DFT results

PBE predicts that the CuAu-type NaBi(101) surface (8.5 Å thin film) has an average nearest-neighbour interatomic distance of 3.362 Å, a slab thickness d between the centres of the outermost atoms of 5.687 Å and a shortest interatomic contact of 3.311 Å.
LDA gives the Ga3PAsSb(100) surface (space group Imm2, no. 44) (4.0 Å thin film) an average nearest-neighbour interatomic distance of 2.359 Å, a slab thickness d between the centres of the outermost atoms of 4.232 Å and a shortest interatomic contact of 2.259 Å.
PBEsol predicts that the Pb6SSe2Te3(010) surface (space group C2/m, no. 12) (19.9 Å thin film) has an average nearest-neighbour interatomic distance of 2.976 Å, a slab thickness d between the centres of the outermost atoms of 17.88 Å and a shortest interatomic contact of 2.769 Å.
PBE gives the hexagonal Y2O3(11-20) surface (space group P-3m1, no. 164) (5.5 Å thin film) an average nearest-neighbour interatomic distance of 2.187 Å, a slab thickness d between the centres of the outermost atoms of 3.937 Å and a shortest interatomic contact of 2.098 Å.
PBE predicts that the WGeSi(010) surface (space group Cmcm, no. 63) (4.0 Å thin film) has an average nearest-neighbour interatomic distance of 2.519 Å, a slab thickness d between the centres of the outermost atoms of 3.405 Å and a shortest interatomic contact of 2.444 Å.
r²SCAN gives the Ga3AlN2P2(010) surface (space group Cm, no. 8) (5.3 Å thin film) an average nearest-neighbour interatomic distance of 1.992 Å, a slab thickness d between the centres of the outermost atoms of 4.237 Å and a shortest interatomic contact of 1.793 Å.
PBE predicts that the KCaCO3F(11-20) surface (space group P-6m2, no. 187) (5.2 Å thin film) has an average nearest-neighbour interatomic distance of 1.799 Å, a slab thickness d between the centres of the outermost atoms of 4.483 Å and a shortest interatomic contact of 1.271 Å.
PBE gives a (001) film of FeSb2 (about 8 Å thick, with Ni for the outermost Fe) an average nearest-neighbour interatomic distance of 2.492 Å, a vertical distance between the top and bottom atoms of 6.482 Å and a nearest-neighbour separation between a substitutional atom and the host film of 2.433 Å.
PBE gives the corundum-type In2O3(10-11) surface (9.2 Å thin film) an average nearest-neighbour interatomic distance of 2.078 Å, a slab thickness d between the centres of the outermost atoms of 8.933 Å and a shortest interatomic contact of 2.003 Å.
PBE+D3(BJ) gives a sheet of BiSbSe3 (space group R3m) (2 layers) an average nearest-neighbour interatomic distance of 2.862 Å, a vertical distance between the top and bottom atoms of 16.42 Å and an average interlayer distance d of 9.475 Å.
PBEsol predicts that the beta-MnB(001) surface (6.1 Å thin film) has an average nearest-neighbour interatomic distance of 1.913 Å, a slab thickness d between the centres of the outermost atoms of 4.918 Å and a shortest interatomic contact of 1.705 Å.
PBE gives the NiCuAl(010) surface (space group Imm2, no. 44) (5.0 Å thin film) an average nearest-neighbour interatomic distance of 2.481 Å, a slab thickness d between the centres of the outermost atoms of 3.263 Å and a shortest interatomic contact of 2.442 Å.
PBEsol predicts that the WTiO4(100) surface (space group I-4m2, no. 119) (3.9 Å thin film) has an average nearest-neighbour interatomic distance of 1.856 Å, a slab thickness d between the centres of the outermost atoms of 2.916 Å and a shortest interatomic contact of 1.781 Å.
PBE gives the Fe2CoNi(110) surface (space group Pmmm, no. 47) (8.2 Å thin film) an average nearest-neighbour interatomic distance of 2.462 Å, a slab thickness d between the centres of the outermost atoms of 6.152 Å and a shortest interatomic contact of 2.445 Å.
PBE+D3(BJ) predicts that a sheet of ordered ZrSe1.5S0.5 (space group Cm, no. 8) (2L) has an average nearest-neighbour interatomic distance of 2.616 Å, a vertical distance between the top and bottom atoms of 9.236 Å and an average interlayer distance d of 5.997 Å.
r²SCAN gives the (110) surface of zinc-blende InSb (space group F-43m) (13.8 Å film) an average nearest-neighbour interatomic distance of 2.827 Å, a slab thickness d between the centres of the outermost atoms of 12.19 Å and a shortest interatomic contact of 2.813 Å.